{"compound": "4H-SiC", "space_group": "P63mc", "method": "PBEsol", "calculated density [g/cm³]": 3.204, "average distance from each atom to its closest neighbor [Å]": 1.888, "a [Å]": 3.083, "lattice parameter c [Å]": 10.09, "closest interatomic contact involving silicon [Å]": 1.887, "measured": "density = 3.2 g/cm³ (4-layer polytype, ceramic, sintered, mixed 4H/6H, powder with 1.69 wt% O), a = 3.08 Å (4H, may contain about 1 at% Al, X-ray diffraction)"}
{"compound": "TaSi2CGe2", "space_group": "No. 156", "method": "PBEsol", "calculated density [g/cm³]": 7.095, "average distance from each atom to its closest neighbor [Å]": 2.187, "a [Å]": 3.081, "lattice parameter c [Å]": 11.23, "avg. NN distance at the Ta site (10 neighbors) [Å]": 2.911}